Calculated properties

| Crystal | Space group | Case | Method | Remark | Result |
|---|---|---|---|---|---|
| amorphous Si3N4 with 4.3 NH2 and 4.3 NH per nm² | - | reaction Ru(tmm)(CO)3 → Ru(tmm)(CO)2* + CO (Ru(tmm)(CO)3 = tricarbonyl(trimethylenemethane)ruthenium) at a full inhibitor layer of methanesulfonic acid (bound by MeSO3H + NH2* → CH3SO3* + NH3; 3.4 per nm²), less one molecule per cell,, 1.16 nm² cell, gas at 10 Pa | transition-state theory on ωB97M-V//r²SCAN+rVV10 | not checked against measurements; an unconfirmed saddle; its edge-sharing tetrahedra may be unusually reactive; one patch of a glass that a learned potential made; the slab has a lower form; with estimated vibrations | log10 of the net rate per site in s⁻¹ at 150 °C, ignoring competing reactions -13.4; log10 of the net rate per site in s⁻¹ at 250 °C, ignoring competing reactions -10.9; log10 of the net rate per site in s⁻¹ at 350 °C, ignoring competing reactions -9.2 |
| (0001) surface of wurtzite CoO bearing 5.7 bridging OH groups per square nanometre, representing cobalt native oxide | - | reaction Ru(dmbd)(CO)3 → Ru(dmbd)(CO)2* + CO (Ru(dmbd)(CO)3 = tricarbonyl(2,3-dimethylbutadiene)ruthenium), A = 1.40 nm², P = 10 Pa | transition-state theory on optB88-vdW//r²SCAN+rVV10 | r2SCAN+rVV10 missed its lab check on sticking probabilities; a lower path may exist; this method nearly closes the oxide's gap | activation energy of the reaction from the adsorbed state, from the local Arrhenius slope at 250 °C 1.00 eV; log10 of the surface reaction rate constant relative to the adsorbed state, k in s⁻¹, T = 250 °C 2.2; log10 of the back-reaction rate constant in s⁻¹ at 250 °C 5.4; log10 of the reaction probability at 250 °C -9.4 |
| diamond cubic silicon | - | Zn_Si-Fe_i complex, charge 0, spin 2, about Cs symmetry, nucleus: Fe with 1 Zn at 2.41 Å and 9 Si at 2.48 to 2.91 Å, part of the defect and with the most spin | PBEsol on HSE06 geometries | transition-metal guests' couplings missed their lab check; the orbital term is left out, and may be large | isotropic hyperfine constant a of iron-57 -7.58 MHz; b(⁵⁷Fe) in A∥ = a + 2b -0.66 MHz |
| the gas-phase ion-pair formation e⁻ + Si(CF3)Cl → SiCl⁺ + CF3⁻ + e⁻ | - | - | ωB97M-V//ωB97X-D3(BJ) | not checked against measurements | thermochemical onset at 0 K 8.33 eV |
| the first transition state in the aqueous cleavage of the Si-N bond of Si(NH2)F2-NHSiH3 (a cluster model of silicon nitride) by acid hydrolysis with H3O⁺ | - | 3 further explicit waters, etchant at 1 mol/L, associative path; at this point: Si-O forms | B3LYP-D4/C-PCM | - | length of the Si–N bond to the leaving group 1.662 Å; magnitude of the unstable-mode frequency 107 cm⁻¹; Si···O distance for the bond being formed 3.190 Å; angle between the forming bond and the leaving-group bond 78 deg |
| InGaZnO4 (IGZO) | P2/m | V_In-V_O complex, In and O sites in an ordered cation arrangement, the In site with 6 O neighbours (mean distance 2.19 Å), the O site with 3 In + 1 Zn (mean distance 2.12 Å), net moment of 1 μB in charge state +2 and 2 μB in charge state +1, taking the metastable configuration of charge state +1 | DD-r²SCAN | one charge is never the lowest (negative U); such values missed their lab check | lattice relaxation energy in charge state +2, starting from the relaxed structure of charge state +1 1.14 eV; Huang–Rhys factor for lattice relaxation after the charge-state change +1 → +2, evaluated in charge state +2 53; accepting-mode phonon energy ħΩ for charge state +2, along the +2/+1 configuration coordinate 18 meV; accepting-mode phonon energy ħΩ for charge state +1, along the +2/+1 configuration coordinate 17 meV; emission bandwidth at 0 K for hole capture by a center of charge +1 0.45 eV |
| surface-fluorinated α-Al2O3(0001), 10.2 F nm⁻² | - | reaction Al(acac)2* + F* + Hacac(g) → Al(acac)3* + HF(g) at a top Al atom (originally bonded to 3 F and 3 O), 1.37 nm² cell of a rebuilt version of the surface | r²SCAN+rVV10 | not checked against measurements; a state may be metastable; crowded by its periodic images; the starting site has a lower form; the surface has many rebuilt forms, and lower ones may exist | reaction energy for uptake of the ligand 0.17 eV |
| regular O atom near the interface of amorphous SiO2 on β-Ga2O3(-201) | - | 1.3 Å into the amorphous SiO2 from interface 2, total charge +1, reaction: among the atoms of O-H, a step that breaks Ga-O, Ga-O and O-H and forms O-H | r²SCAN + harmonic transition-state theory | one path at one site in one model; a more direct path may be much lower; only H's modes are counted; no tunnelling; not checked against measurements | kH/kD for the forward reaction at 125 °C 3.6; kH/kD for the forward reaction at 400 °C 2.3 |
| a free-standing (001) film of 6 cation layers cut from polar orthorhombic (Pca21) HfO2 | - | polar axis c, 1×2 cell, with 3 × (F⁻ added on the positive face and O replaced by F on the negative face) per 52 Å² cell | r²SCAN+rVV10 | not checked against measurements; includes the effect of the field from its faces' net charge; it may have no barrier to the lower form; rough, as the bare film leaves this phase; only metastable | ΔE_rxn per surface charge pair for bare slab + HF → modified slab + H2O -2.450 eV |
| vapor-phase SiH2 insertion into a bond of WF6 producing W(SiH2F)F5 | - | - | PBE0-D3(BJ)//ωB97X-D3(BJ) | the same calculation in ωB97M-V missed its lab check on activation energies | enthalpy of activation at 298 K (singlet pathway, from separated reactants) 3.1 kJ/mol |
| amorphous In-Ga-Zn-O (In:Ga:Zn = 4:2:3) | - | O atom (bonded to 2 In and 2 Zn; 3.64 Å from the defect) at interstitial H (charge -1; as a hydroxyl; nearest metals Ga at 2.4 Å, Zn at 2.6 Å, Zn at 2.8 Å, In at 2.9 Å and Ga at 3.0 Å) | LAK on r²SCAN geometries | such values missed their lab check; a learned potential made the glass; metals trap two of the electrons, and in HSE06 such forms are almost never as stable as charge +1 | ¹⁷O QCC (C_Q) 2.77 MHz |
| gaseous 1,3,5-C6H3F3 | - | name: 1,3,5-trifluorobenzene | ωB97M-V//ωB97X-D3(BJ) | the ion is at best metastable | C 2p character of the added electron's orbital in the geometry-optimised anion 79 %; C 2s character of the added electron's orbital in the geometry-optimised anion 7 %; F 2p character of the added electron's orbital in the geometry-optimised anion 6 %; excess-electron MO fraction outside the free atoms' occupied AO shells (optimized anion) 7 %; r_rms (added-electron orbital, anion at its optimized geometry) 2.1 Å |
| the aqueous cleavage of the Si-O bond of Si(OH)3-OGe(OH)3 (a cluster model of SiGe's oxide) by H3PO4 | - | 3 further explicit waters, etchant at 1 mol/L, associative path | PBE0-D3(BJ)/SMD//B3LYP-D4 | this method missed its lab check | relative Gibbs energy of the pre-reactive complex (25 °C, separated reactants as zero) 0.5 kJ/mol; Gibbs free energy of the first transition state (Si-O bond formation) relative to the separated reactants at 25 °C 57.9 kJ/mol; G_rel of the intermediate (adduct, 25 °C, separated reactants as reference) 41.4 kJ/mol; relative Gibbs energy of TS2 (Si-O cleavage and H transfer, 25 °C, separated reactants = 0) 52.7 kJ/mol; free energy of the product complex with respect to the isolated reactants at 25 °C 7.8 kJ/mol |
| ZrCl4 adsorbate on a fluorinated anatase TiO2(101) slab with 5.2 nm⁻² terminal F and 5.2 nm⁻² bridging F | - | molecularly adsorbed at 0.86 per nm² | r²SCAN+rVV10 | - | minimum Zr-F distance between adsorbate Zr and surface F 2.41 Å; largest-magnitude change in Zr-Cl bond length on adsorption (signed) 0.028 Å |
| one Y atom on unsupported monolayer h-BN with one missing N atom | - | adsorption geometry, approach from the underside | r²SCAN+rVV10 | - | net atomic charge of Y from Bader analysis 1.02 e; site-projected moment of Y (Hirshfeld scheme) 1.27 μB; net spin moment 2 μB; shortest Y-B distance 2.43 Å; shortest Y-N distance 2.57 Å |
| Sr-substituted polar orthorhombic HfO2 with Sr on 3.12% of cation sites and 1.56% of the O sites vacant to compensate it | - | σ = 0, Hf31SrO63 SQS (one configuration), lowest path found for P reversal of 32 f.u., no constraint on the path | LDA | not checked against measurements | energy barrier for polarization reversal 54.6 meV per formula unit |
| zinc-blende SiGe | F-43m | interstitial Zn, an ordered alloy, net spin 0 μB at charge +2 and 1 μB at charge +1 | r²SCAN | one charge would lose its carrier to a band; such barriers missed their lab check, and real ones can be far lower | hole capture barrier Eb (classical, CCD, initial charge state q = +1) 0.32 eV; Marcus barrier for valence-band hole capture by the +1 charge state 0.28 eV |
| Ni2Si (dinickel silicide) | Pnma | point defect Cl_i | RPBE + defect scattering theory | not checked against measurements | Tr(Δρ0)/(3c) (c → 0) 34.4 μΩ cm per at.% |
| α-cristobalite SiO2(101) with 4.9 single silanols per nm² | - | reaction O-HfCl3* + tBuOH → O-HfCl2(OtBu)* + HCl (co-reactant's ligand exchange; following O-H* + HfCl4 → O-HfCl3* + HCl; the grafted Hf is bonded to one O and one OH of the surface), 1.63 nm² cell | r²SCAN+rVV10 | - | zero-point energy correction to the activation energy from the adsorbed state -0.08 eV; ZPE(TS) − ZPE(separated reactants) -0.08 eV; zero-point vibrational energy (ZPVE) correction to the adsorption energy of the reactant before it reacts 0.00 eV; change in the reaction energy on including ZPE, for separated reactants going to separated products -0.16 eV |
| gas-phase reaction RuCpH(CO)2 → RuH(CO)2 + Cp | - | - | a collision-limit estimate on ωB97M-V//PBE0-D3(BJ) | not checked against measurements; unsure, as CCSD(T) disagrees | upper limit of log10 k∞ (k∞ in s⁻¹) at 200 °C -28.3; upper limit of log10 k∞ (k∞ in s⁻¹) at 300 °C -19.8; upper limit of log10 k∞ (k∞ in s⁻¹) at 400 °C -13.7 |
| clean Ru(0001) surface | - | reaction Ru(chd)(CO)3 → Ru(chd)(CO)2* + CO* (Ru(chd)(CO)3 = tricarbonyl(1,3-cyclohexadiene)ruthenium) at a full inhibitor layer of butanethiol (bound by BuSH → C4H9S* + ½ H2; 5.7 per nm²), A = 1.57 nm², P = 10 Pa | transition-state theory on optB88-vdW//r²SCAN+rVV10 | not checked against measurements; a spectator ligand has slipped on or left its metal; from a constrained structure, not a true saddle; the inhibitors move aside, over an unknown barrier; the top may be a constrained point on the way into the layer; with estimated vibrations | log10 of the back-reaction rate constant in s⁻¹ at 250 °C -5.8 |
| Y-substituted polar orthorhombic Hf0.5Zr0.5O2 with Y on 6.25% of cation sites and 1.56% of the O sites vacant to compensate it | - | biaxially strained (-2%) (001) film, single Hf15Zr15Y2O63 SQS, coherent polarization reversal by exchange of the polar and nonpolar spacer layers | r²SCAN+rVV10 | not checked against measurements | energy barrier for polarization reversal 52.8 meV per formula unit; energy of the switched state relative to the initial state, with the dopant sites unchanged 23.6 meV per formula unit; c-axis spontaneous polarization, half the polarization change on switching 54.5 μC/cm² |
| first transition state in the aqueous cleavage of the Si-C bond of Si(CH2SiH3)F2-CH2SiH3 (a cluster model of SiC or SiCO) by F⁻ | - | 3 further explicit waters, etchant at 1 mol/L, associative path; at this point: Si-F forms | B3LYP-D4/C-PCM | - | length of the Si–C bond to the leaving group 1.849 Å; magnitude of the unstable-mode frequency 88 cm⁻¹; Si···F distance for the bond being formed 2.487 Å; angle between the forming bond and the leaving-group bond 81 deg |
| c-boron nitride | - | V_N-H_i complex, lowest formation energy configuration for each q | HSE06 | not checked against measurements | relaxation volume of the defect with charge +1, electron chemical potential at the VBM 2.2 Å3; relaxation volume in charge state +1 with the Fermi level at the conduction band minimum 2.7 Å3; slope of defect formation energy vs. (001) biaxial tensile strain, charge state +1, Fermi level at VBM -86 meV/%; strain sensitivity of the defect formation energy under [110] uniaxial tensile stress, signed minimum over orientations (q = +1, Fermi level at VBM) -81 meV/%; strain coefficient of the formation energy (tension positive) for uniaxial loading along [110] with free lateral relaxation, most positive over orientations, charge +1, Fermi level at EV -5 meV/% |